Computed values

AlCu$_2$GaS$_2$Se$_2$ in C2, monoclinic
functional: r2SCAN+rVV10
bulk modulus: 82 GPa

InGa2Hf3Se9 in P-31m
functional: r2SCAN+rVV10
bulk modulus: 33 GPa